Simulation summary

We ran MACE-MPA-0 (machine-learned potential) on AgPd₃Ti₂ (P4/mmm) and found that its formation energy per atom is -0.44 eV atom⁻¹.

We ran HSE06 on LuY₃Si₄ (Cm) and found that its formation energy per atom is -0.88 eV atom⁻¹.

When Zn₁₂SiGe₅O₂₄ (P1) is calculated with r²SCAN, the formation energy per atom is -1.83 eV atom⁻¹.

We ran HSE06 on La2P2SeS (Pnma) and found that its formation energy per atom is -1.78 eV atom⁻¹.

We ran vdW-DF-cx on Nb3MoRu (Cmcm) (remark: doubtful: it includes the strain energy of another functional's geometry) and found that its formation energy per atom is -0.21 eV atom⁻¹.

When MnFe2F8 (I-42m) is calculated with HSE06 (remark: not the ground state), the formation energy per atom is -2.68 eV atom⁻¹.

We ran LDA on ordered Sr₀.₅Ca₀.₅AuZn (P3̄m1) (remark: doubtful: it includes the strain energy of another functional's geometry) and found that its formation energy per atom is -0.51 eV atom⁻¹.

When BiLiBaTe₃ (P2₁/m) is calculated with MACE-MPA-0 (machine-learned potential), the formation energy per atom is -0.96 eV atom⁻¹.

We ran HSE06 on Co2CuAl3 (P4/mmm) (remark: doubtful: it includes the strain energy of another functional's geometry) and found that its formation energy per atom is -0.36 eV atom⁻¹.

We ran r2SCAN+D3(BJ) on ordered BiSbS₁.₅Se₁.₅ (Pmc2₁) and found that its formation energy per atom is -0.39 eV atom⁻¹.

When Co20Al3B6 (Fm-3m) is calculated with optB88-vdW (remark: doubtful: it includes the strain energy of another functional's geometry), the formation energy per atom is -0.28 eV atom⁻¹.

When In2Sb2Se3Te3 (C2/m) is calculated with HSE06+D3(BJ) (remark: doubtful: it includes the strain energy of another functional's geometry), the formation energy per atom is -0.29 eV atom⁻¹.

We ran r²SCAN on BiSn₂Sr₂ (Cmmm) and found that its formation energy per atom is -0.70 eV atom⁻¹.

When GaNb (I4₁/amd) is calculated with HSE06 (remark: doubtful: it includes the strain energy of another functional's geometry), the formation energy per atom is -0.42 eV atom⁻¹.

When Pt₂RbSe₃ (R3̄m) is calculated with HSE06, the formation energy per atom is -0.82 eV atom⁻¹.

We ran PBEsol on AlPd₈ (I4/mmm) and found that its formation energy per atom is -0.31 eV atom⁻¹.

When SnK₂SeTe (P2₁/m) is calculated with r²SCAN, the formation energy per atom is -0.98 eV atom⁻¹.

When ordered Hf₁.₅Zr₀.₅TaWSi₂ (Pm) is calculated with MACE-MPA-0 (machine-learned potential), the formation energy per atom is -0.68 eV atom⁻¹.

We ran PBEsol+D3(BJ) on InCu₃ (P6₃/mmc) (remark: doubtful: it includes the strain energy of another functional's geometry) and found that its formation energy per atom is -0.02 eV atom⁻¹.

We ran PBEsol on Lu₂CaO₄ (Cmcm) and found that its formation energy per atom is -3.43 eV atom⁻¹.

When Mo12CoIr3 (Fm-3) is calculated with PBEsol, the formation energy per atom is -0.06 eV atom⁻¹.

We ran optPBE-vdW on ordered ZnSn₀.₅Si₀.₅As₂ (I4̄2m) (remark: doubtful: it includes the strain energy of another functional's geometry) and found that its formation energy per atom is -0.16 eV atom⁻¹.

When ReBaF₆ (R3̄m) is calculated with r2SCAN+rVV10, the formation energy per atom is -3.14 eV atom⁻¹.

We ran r2SCAN+SOC on ordered Mg₀.₇₅Zn₀.₂₅LaSn (C2/m) and found that its formation energy per atom is -0.67 eV atom⁻¹.